clean (100) face of germanium with p(2×2)-ordered buckled dimers, gain peak (mostly the antisymmetric C-H stretch of CH3 bonded to Si) in the infrared difference spectrum (after less before, reacting groups only, field normal to the surface, 20 cm-1 line width) of the step SiMe3(NMe2) → SiMe3* + NMe2*, cell area 1.3 nm² | r²SCAN+rVV10 (remark: not checked against measurements; the product may have lower forms) | IR intensity gain per cell, expressed as a single line of equal peak height 14 km/mol
bare AlN(10-10), gain peak (mostly the C-H stretch of CH3 bonded to N) in the infrared difference spectrum (after less before, reacting groups only, field normal to the surface, 20 cm-1 line width) of the step Hf(NMe2)4 → Hf(NMe2)3* + NMe2*, 0.9 nm² cell | r²SCAN+rVV10 (remark: not checked against measurements; the product may have lower forms) | IR intensity gain per cell, expressed as a single line of equal peak height 39 km/mol
α-cristobalite SiO2(101) with 4.9 single silanols per nm², gain peak (mostly the bend of OH bonded to Hf and Si) in the infrared difference spectrum (after less before, reacting groups only, field normal to the surface, 20 cm-1 line width) of the step O-H* + HfI4 → O-HfI3* + HI, 1.6 nm² cell | r²SCAN+rVV10 (remark: not checked against measurements; the product may have lower forms) | IR intensity gain per cell, expressed as a single line of equal peak height 130 km/mol
clean alpha-Al2O3 (0001), gain peak (mostly the symmetric N-C stretch of CH3 bonded to N) in the infrared difference spectrum (after less before, reacting groups only, field normal to the surface, 20 cm-1 line width) of the step SiMe2(NMe2)2 → SiMe2(NMe2)* + NMe2*, cell area 1.4 nm² | r²SCAN+rVV10 (remark: not checked against measurements; other bonds also changed, which the equation doesn't show; the product may have lower forms) | IR intensity gain per cell, expressed as a single line of equal peak height 51 km/mol